Computed values

[Meep, on r2SCAN] Sc₃Ir₂ (I4/mmm): WGP extinction ratio at 193 nm = 15.9 dB, transmittance of the wire-grid polariser at a wavelength of 193 nm = 31 %
[r2SCAN meta-GGA] La(CN₂)Cl (P2₁/m): calculated electronic band gap = 3.68 eV
[Meep, on r2SCAN] SrIrSnH₂ (P6₃/mmc): WGP extinction ratio at 248 nm = 22.7 dB, transmittance of the wire-grid polariser at a wavelength of 248 nm = 44 %
[r2SCAN+U] Ti₂V(PO₄)₃ (R3c): calculated direct gap Eg^dir = 0.58 eV
[r2SCAN meta-GGA] MgAuIn (P-62m): cell volume per atom = 20.1 Å^3/atom
[HSE06 hybrid DFT] Al₂Ge₂O₇ (C2/c): calculated direct gap Eg^dir = 5.69 eV, calculated band gap with SOC = 5.69 eV
[r2SCAN meta-GGA] La₂ZrO₅ (Pnma): high-frequency dielectric constant ε∞ (r2SCAN) = 4.97
[DFT (PBEsol)] NbMnB₃ (Cmcm): maximum current spin polarization in any direction (electron–phonon scattering only) = 0.00 %, unsigned mean current spin polarisation with phonon scattering alone = 0.00 %, intrinsic (phonon-limited) resistivity along the easy transport direction at 300 K = 12.11 uOhm cm
[r2SCAN meta-GGA] Bi₆IrO₁₂ (R-3): ρ = 9.44 g/cc, formation energy with respect to competing phases = 17 meV per atom, cohesive energy = 4.07 eV/atom
[r2SCAN meta-GGA] ScIn (P4/mmm): hyperbolic bandwidth = 0.00 eV, chroma in the L*a*b* color space = 2, CIE L* = 75, redness (a*) = -1, CIELAB b* = -2, minimum ħω_p over polarizations = 3.81 eV
[full matrix elements in PBEsol, on HSE06's bands] Ag₂WS₄ (I-42m): electron mobility μe (full matrix elements) = 150 cm²/(V s)
[r2SCAN meta-GGA] IrB₃ (P6₃/mmc): E_form = -0.02 eV/atom
[r2SCAN+rVV10] CoNbO₄ (I4₁md): E_form = -2.22 eV/atom
[r2SCAN meta-GGA] B11 ZrAg (P4/nmm): net spin moment = 0.00 μ_B/atom
[r2SCAN meta-GGA] ZrNb₂C₂ (R-3m): Fermi velocity (RMS average) = 5.63 10⁵ m/s, a-axis plasma frequency = 3.79 eV, ωp (E ∥ b) = 3.79 eV, plasma energy along the c direction = 3.40 eV
[r2SCAN+rVV10] BaIn₂As₂ (P6₃/mmc): E_form = -0.80 eV/atom